Calculated properties

Calculations on a neutral Pt vacancy in PtNiCuAl3 (P4mm) (24-atom cell, from the pure elements) with LDA (remark: doubtful: it includes the strain energy of another functional's geometry) yield a formation energy of 1.61 eV.